DFT results

Calculations on BNH2 (space group No. 51) with r²SCAN+rVV10 yield a calculated density of 1.30 g/cc, a ΔE vs. competing phases of 123 meV atom⁻¹ and a cohesion energy of 4.53 eV atom⁻¹. When BNH2 (tetragonal, P41212) is measured, the density is 1.115 g/cm³ (115 K, calculated from lattice parameters). Calculations on MgCu5Cd4 (space group P4/m) with r²SCAN yield a calculated density of 8.46 g/cc, a ΔE vs. competing phases of 75 meV atom⁻¹, a cohesion energy of 2.52 eV atom⁻¹ and a Fermi-level density of states of 0.27 per eV per atom. Calculations on LiAsSeS (space group No. 9) with r²SCAN+rVV10 yield a calculated density of 3.81 g/cc, a ΔE vs. competing phases of 27 meV atom⁻¹ and a cohesion energy of 3.28 eV atom⁻¹. With r²SCAN, we obtain for AgCuIn2S4 (space group P21) a calculated density of 4.82 g/cc, a ΔE vs. competing phases of 9 meV atom⁻¹ and a cohesion energy of 3.52 eV atom⁻¹.